Relaxed structures from a DFT study of the aqueous cleavage of the Ge-Ge bond of Ge(GeH3)(OH)2-GeH3 (a cluster model of germanium) by HF2⁻ with NH4⁺; 3 further explicit waters, its parts already together

They can include metastable forms and fragments. Learned potentials proposed many of the starting structures.

An intermediate (2 F, 3 Ge, 19 H, 1 N and 5 O atoms, singlet), relaxed in B3LYP-D4 in a continuum of water:
30
pbc="F F F"
O 0.546 -0.851 -0.675
Ge 1.943 -0.141 0.208
O 1.365 0.893 1.536
Ge 3.771 -1.63 0.827
Ge -0.886 -2.905 1.551
F 2.448 1.038 -1.072
F -3.107 0.183 -2.147
N -2.511 0.183 0.605
O -0.752 2.401 0.671
O 0.372 2.733 -1.803
O -0.787 0.398 -2.623
H 0.011 -1.451 -0.075
H 0.588 1.452 1.278
H 4.341 -2.191 -0.481
H 3.143 -2.724 1.697
H 4.802 -0.798 1.598
H -0.055 -4.25 1.342
H -2.274 -3.632 1.855
H -0.479 -2.712 3.082
H -2.079 0.293 -2.379
H -1.964 -0.679 0.813
H -3.288 0.26 1.269
H -1.892 1.021 0.678
H -2.879 0.125 -0.364
H -0.42 2.669 -0.22
H -0.962 3.222 1.142
H 0.544 3.559 -2.282
H 1.246 2.324 -1.637
H -0.483 1.326 -2.475
H -0.302 -0.117 -1.919
